First-principles data

In4 Mg2 Y3 (#12); r²SCAN; mean Bader basin volume V<sub>Bader</sub> of Y: 19.3 Å3; mean Bader basin volume V<sub>Bader</sub> of Mg: 8.6 Å3; mean Bader basin volume V<sub>Bader</sub> of In: 37.8 Å3
Cl8 Na2 Sr3 (#12); r²SCAN+rVV10; mean Bader basin volume V<sub>Bader</sub> of Na: 10.4 Å3; mean Bader basin volume V<sub>Bader</sub> of Sr: 18.7 Å3; mean Bader basin volume V<sub>Bader</sub> of Cl: 38.8 Å3
Ba2 Mg3 (#43); r²SCAN; mean Bader basin volume V<sub>Bader</sub> of Ba: 37.5 Å3; mean Bader basin volume V<sub>Bader</sub> of Mg: 40.9 Å3
Al12 Ba1 Pd6 (#166); r²SCAN; mean Bader basin volume V<sub>Bader</sub> of Ba: 26.5 Å3; mean Bader basin volume V<sub>Bader</sub> of Pd: 29.7 Å3; mean Bader basin volume V<sub>Bader</sub> of Al: 10.5 Å3
Sc2MgCBi (P4/mmm); r²SCAN; mean Bader basin volume V<sub>Bader</sub> of Sc: 11.8 Å3; mean Bader basin volume V<sub>Bader</sub> of Mg: 6.1 Å3; mean Bader basin volume V<sub>Bader</sub> of C: 20.9 Å3; mean Bader basin volume V<sub>Bader</sub> of Bi: 42.3 Å3
MgMn5Se6 (C2/m); r²SCAN; mean Bader basin volume V<sub>Bader</sub> of Mg: 6.1 Å3; mean Bader basin volume V<sub>Bader</sub> of Mn: 12.4 Å3; mean Bader basin volume V<sub>Bader</sub> of Se: 28.8 Å3
As1 Bi1 Sr3 (#14); r²SCAN+rVV10; mean Bader basin volume V<sub>Bader</sub> of Sr: 23.0 Å3; mean Bader basin volume V<sub>Bader</sub> of Bi: 61.4 Å3; mean Bader basin volume V<sub>Bader</sub> of As: 49.1 Å3
Al1 Sb1 Ti1 (#139); r²SCAN; mean Bader basin volume V<sub>Bader</sub> of Ti: 12.5 Å3; mean Bader basin volume V<sub>Bader</sub> of Al: 14.0 Å3; mean Bader basin volume V<sub>Bader</sub> of Sb: 31.9 Å3
TlCrCl3 (Pnma); r²SCAN+U+rVV10; mean Bader basin volume V<sub>Bader</sub> of Tl: 28.3 Å3; mean Bader basin volume V<sub>Bader</sub> of Cr: 11.5 Å3; mean Bader basin volume V<sub>Bader</sub> of Cl: 27.3 Å3
Al1 Zn1 Zr1 (#187); r²SCAN; mean Bader basin volume V<sub>Bader</sub> of Zr: 16.1 Å3; mean Bader basin volume V<sub>Bader</sub> of Zn: 21.5 Å3; mean Bader basin volume V<sub>Bader</sub> of Al: 14.7 Å3
NiPdCuGa (I-4m2); r²SCAN; mean Bader basin volume V<sub>Bader</sub> of Ni: 11.8 Å3; mean Bader basin volume V<sub>Bader</sub> of Pd: 15.8 Å3; mean Bader basin volume V<sub>Bader</sub> of Cu: 11.1 Å3; mean Bader basin volume V<sub>Bader</sub> of Ga: 11.7 Å3
ZnC (P-3m1); r²SCAN+rVV10; mean Bader basin volume V<sub>Bader</sub> of Zn: 16.4 Å3; mean Bader basin volume V<sub>Bader</sub> of C: 9.0 Å3
Li1 N4 Sr2 Tc1 (#11); r²SCAN; mean Bader basin volume V<sub>Bader</sub> of Li: 3.3 Å3; mean Bader basin volume V<sub>Bader</sub> of Sr: 17.0 Å3; mean Bader basin volume V<sub>Bader</sub> of Tc: 11.6 Å3; mean Bader basin volume V<sub>Bader</sub> of N: 17.2 Å3
Al5 Ba4 Ca1 Sn1 (#187); r²SCAN; mean Bader basin volume V<sub>Bader</sub> of Ba: 29.8 Å3; mean Bader basin volume V<sub>Bader</sub> of Ca: 18.4 Å3; mean Bader basin volume V<sub>Bader</sub> of Al: 27.7 Å3; mean Bader basin volume V<sub>Bader</sub> of Sn: 62.5 Å3
Ir4 La1 Sn6 (#121); r²SCAN; mean Bader basin volume V<sub>Bader</sub> of La: 21.9 Å3; mean Bader basin volume V<sub>Bader</sub> of Ir: 23.0 Å3; mean Bader basin volume V<sub>Bader</sub> of Sn: 21.2 Å3
Al1 C4 Eu2 Li1 N8 (#15); r²SCAN; mean Bader basin volume V<sub>Bader</sub> of Li: 3.5 Å3; mean Bader basin volume V<sub>Bader</sub> of Eu: 18.9 Å3; mean Bader basin volume V<sub>Bader</sub> of Al: 3.9 Å3; mean Bader basin volume V<sub>Bader</sub> of C: 7.0 Å3; mean Bader basin volume V<sub>Bader</sub> of N: 18.5 Å3
Pd8 Sb1 Ti2 (#12); r²SCAN; mean Bader basin volume V<sub>Bader</sub> of Ti: 9.5 Å3; mean Bader basin volume V<sub>Bader</sub> of Pd: 16.8 Å3; mean Bader basin volume V<sub>Bader</sub> of Sb: 17.9 Å3
Na2MgTe2 (Ibam); r²SCAN+rVV10; mean Bader basin volume V<sub>Bader</sub> of Na: 11.1 Å3; mean Bader basin volume V<sub>Bader</sub> of Mg: 7.1 Å3; mean Bader basin volume V<sub>Bader</sub> of Te: 61.8 Å3
C4H4N8 (P21/c); r²SCAN+rVV10; mean Bader basin volume V<sub>Bader</sub> of C: 9.9 Å3; mean Bader basin volume V<sub>Bader</sub> of H: 5.5 Å3; mean Bader basin volume V<sub>Bader</sub> of N: 12.2 Å3
Eu3 F4 S2 (#139); r²SCAN; mean Bader basin volume V<sub>Bader</sub> of Eu: 16.4 Å3; mean Bader basin volume V<sub>Bader</sub> of S: 26.0 Å3; mean Bader basin volume V<sub>Bader</sub> of F: 13.2 Å3
B1 Co1 Rh2 Sc1 (#123); r²SCAN; mean Bader basin volume V<sub>Bader</sub> of Sc: 10.1 Å3; mean Bader basin volume V<sub>Bader</sub> of Co: 12.8 Å3; mean Bader basin volume V<sub>Bader</sub> of Rh: 17.8 Å3; mean Bader basin volume V<sub>Bader</sub> of B: 6.6 Å3
Cu3V(PO4)4 (Pm); r²SCAN; mean Bader basin volume V<sub>Bader</sub> of Cu: 8.8 Å3; mean Bader basin volume V<sub>Bader</sub> of V: 6.7 Å3; mean Bader basin volume V<sub>Bader</sub> of P: 2.8 Å3; mean Bader basin volume V<sub>Bader</sub> of O: 13.9 Å3
Au1 La3 O1 Rh1 (#11); r²SCAN; mean Bader basin volume V<sub>Bader</sub> of La: 25.5 Å3; mean Bader basin volume V<sub>Bader</sub> of Rh: 31.9 Å3; mean Bader basin volume V<sub>Bader</sub> of Au: 40.0 Å3; mean Bader basin volume V<sub>Bader</sub> of O: 13.7 Å3
Er6 I10 Ni1 (#2); r²SCAN+rVV10; mean Bader basin volume V<sub>Bader</sub> of Er: 17.5 Å3; mean Bader basin volume V<sub>Bader</sub> of Ni: 30.5 Å3; mean Bader basin volume V<sub>Bader</sub> of I: 46.0 Å3
Ni1 Rh2 Zr1 (#123); r²SCAN; mean Bader basin volume V<sub>Bader</sub> of Zr: 11.8 Å3; mean Bader basin volume V<sub>Bader</sub> of Ni: 12.5 Å3; mean Bader basin volume V<sub>Bader</sub> of Rh: 16.9 Å3
Al1 Am1 O5 Ra2 (#4); r²SCAN; mean Bader basin volume V<sub>Bader</sub> of Ra: 27.3 Å3; mean Bader basin volume V<sub>Bader</sub> of Al: 3.6 Å3; mean Bader basin volume V<sub>Bader</sub> of Am: 17.4 Å3; mean Bader basin volume V<sub>Bader</sub> of O: 16.1 Å3
Sr2PdO3 (Immm); r²SCAN; mean Bader basin volume V<sub>Bader</sub> of Sr: 16.3 Å3; mean Bader basin volume V<sub>Bader</sub> of Pd: 16.4 Å3; mean Bader basin volume V<sub>Bader</sub> of O: 13.8 Å3
TiAl3-type Pd3In (I4/mmm); r²SCAN; mean Bader basin volume V<sub>Bader</sub> of Pd: 16.4 Å3; mean Bader basin volume V<sub>Bader</sub> of In: 14.7 Å3
Ge1 Ni9 Sn2 (#123); r²SCAN; mean Bader basin volume V<sub>Bader</sub> of Ni: 11.4 Å3; mean Bader basin volume V<sub>Bader</sub> of Sn: 14.6 Å3; mean Bader basin volume V<sub>Bader</sub> of Ge: 12.6 Å3
C<sub>13</sub>H<sub>8</sub>BBr<sub>9</sub>N<sub>6</sub>Pd (#2); r²SCAN+rVV10; mean Bader basin volume V<sub>Bader</sub> of Pd: 19.4 Å3; mean Bader basin volume V<sub>Bader</sub> of B: 1.9 Å3; mean Bader basin volume V<sub>Bader</sub> of C: 9.4 Å3; mean Bader basin volume V<sub>Bader</sub> of N: 11.1 Å3; mean Bader basin volume V<sub>Bader</sub> of H: 7.3 Å3; mean Bader basin volume V<sub>Bader</sub> of Br: 35.6 Å3
B2 Fe5 Si1 Zr2 (#6); r²SCAN; mean Bader basin volume V<sub>Bader</sub> of Zr: 12.0 Å3; mean Bader basin volume V<sub>Bader</sub> of Fe: 11.7 Å3; mean Bader basin volume V<sub>Bader</sub> of Si: 14.4 Å3; mean Bader basin volume V<sub>Bader</sub> of B: 9.1 Å3
Ag4 Ba1 Ca1 Mg2 (#166); r²SCAN; mean Bader basin volume V<sub>Bader</sub> of Ba: 31.8 Å3; mean Bader basin volume V<sub>Bader</sub> of Ca: 15.7 Å3; mean Bader basin volume V<sub>Bader</sub> of Mg: 9.8 Å3; mean Bader basin volume V<sub>Bader</sub> of Ag: 35.1 Å3